According to r2SCAN-L, ZrPtZnIn (F-43m) has a density of states within about 0.2 eV of the Fermi energy of 0.407 states/eV per atom and an average band velocity magnitude at E_F of 5.683 10⁵ m/s. According to BLYP+U, PuCl3 (P63/m) (+4.5% equibiaxial strain in (0001)) (remark: doubtful) has a density of states within about 0.2 eV of the Fermi energy of 1.145 states/eV per atom and a spin polarization near the Fermi level of 100 %. At the r2SCAN+D3(BJ) level, TiMoS4 (R3m) shows a density of states within about 0.2 eV of the Fermi energy of 0.285 states/eV per atom. According to LDA, WAl4 (I4/m) has a density of states within about 0.2 eV of the Fermi energy of 0.508 states/eV per atom. According to LDA, Ir2NiAu2 (R-3m) (on the lattice of Ir2Cu2Ni) has a density of states within about 0.2 eV of the Fermi energy of 0.814 states/eV per atom. According to WC, ScPt6Al (P4/mmm) has a density of states within about 0.2 eV of the Fermi energy of 0.643 states/eV per atom. At the PBEsol level, MgCdPd3Si (R3m) (uniaxially strained by -0.8% along [1-100]) shows a density of states within about 0.2 eV of the Fermi energy of 0.209 states/eV per atom, a strain-induced change in total energy of 0.529 meV atom⁻¹ and a longitudinal stress in uniaxial tension (+) or compression (−) of -1.327 GPa. At the rMGGAC level, PdAgZnIn (F-43m) shows a density of states within about 0.2 eV of the Fermi energy of 0.271 states/eV per atom and an average band velocity magnitude at E_F of 12.91 10⁵ m/s.